Computed values

## YCuS2 (P3m1, no. 156)
DFT-r2SCAN results
vibrational free energy F_vib at T = 50 K: 35 meV/atom
vibrational free energy F_vib at T = 100 K: 31 meV/atom
vibrational free energy F_vib at T = 200 K: 14 meV/atom
vibrational free energy F_vib at T = 298 K: -14 meV/atom
vibrational free energy F_vib at T = 600 K: -141 meV/atom
vibrational free energy F_vib at T = 1000 K: -369 meV/atom

## MAX-phase Mo2GaC, T = 600 K
DFT-r2SCAN results
upper cut-off frequency enclosing 50% of the integrated spectral thermal conductivity κ(ω): 112 1/cm
upper cut-off frequency enclosing 90% of the integrated spectral thermal conductivity κ(ω): 223 1/cm

## AgScTiS4 (Imma, no. 74)
DFT-r2SCAN results
mean atomic volume: 21 Å3/atom

## Li3YBi2 (P-3m1, no. 164), conduction electrons
HSE06+SOC results
300 K Seebeck coefficient when doped to 1e+18 carriers per cubic centimeter: -19 uV/K
300 K Seebeck coefficient when doped to 1e+19 carriers per cubic centimeter: -20 uV/K
300 K Seebeck coefficient when doped to 1e+20 carriers per cubic centimeter: -27 uV/K
300 K Seebeck coefficient when doped to 1e+21 carriers per cubic centimeter: -40 uV/K

## LiCuF4 (P2_1/c, no. 14)
DFT-r2SCAN results
vibrational free energy F_vib at T = 50 K: 56 meV/atom
vibrational free energy F_vib at T = 100 K: 54 meV/atom
vibrational free energy F_vib at T = 200 K: 43 meV/atom
vibrational free energy F_vib at T = 298 K: 23 meV/atom
vibrational free energy F_vib at T = 600 K: -76 meV/atom
vibrational free energy F_vib at T = 1000 K: -263 meV/atom

## beta-TaON (P21/c)
DFT-r2SCAN results
u_rms(Ta) along a at 298 K: 0.046 angstrom
square root of the b-axis mean-square displacement of Ta at 298 K: 0.045 angstrom
rms vibrational amplitude of tantalum in the c direction at 298 K: 0.046 angstrom
u_rms(O) along a at 298 K: 0.061 angstrom
square root of the b-axis mean-square displacement of O at 298 K: 0.071 angstrom
rms vibrational amplitude of oxygen in the c direction at 298 K: 0.070 angstrom

## CaBi2B4O10 (P-1, no. 2), hole transport
HSE06+SOC results
600 K Seebeck coefficient when doped to 1e+18 carriers per cubic centimeter: 733 uV/K
600 K Seebeck coefficient when doped to 1e+19 carriers per cubic centimeter: 534 uV/K
600 K Seebeck coefficient when doped to 1e+20 carriers per cubic centimeter: 335 uV/K
600 K Seebeck coefficient when doped to 1e+21 carriers per cubic centimeter: 127 uV/K

## beta-CrPO4 (Cmcm)
r²SCAN+U results
chromium phonon band centre: 309 1/cm
phosphorus phonon band centre: 644 1/cm
oxygen phonon band centre: 547 1/cm

## Ta2Ir2GaSb (I-42d, no. 122)
DFT-r2SCAN results
powder d_eff: 56.0 pm/V
largest nonlinear optical coefficient d with fundamental and second harmonic polarised in the same direction: 76.6 pm/V
Miller's ratio: 0.014 pm/V

## LaZn3As3 (Pnma, no. 62)
DFT-r2SCAN results
lanthanum phonon band centre: 92 1/cm
zinc phonon band centre: 133 1/cm
arsenic phonon band centre: 156 1/cm

## HfNiGe (F-43m, no. 216), T = 600 K
DFT-r2SCAN results
50% thermal conductivity accumulation frequency at 100 nm grain size: 80 1/cm
90% thermal conductivity accumulation frequency at 100 nm grain size: 141 1/cm

## Rb2NiF6 (rubidium hexafluoronickelate(IV)) (Fm-3m, no. 225)
r²SCAN+U results
highest phonon frequency ω_max: 675 1/cm
highest zone-center longitudinal optical phonon frequency: 675 1/cm
phonon band center: 272 1/cm
equivalent Debye temperature for the first phonon frequency moment: 522 K
max. phononic bandgap width: 163 1/cm
phonon zero-point energy EZP: 50.6 meV/atom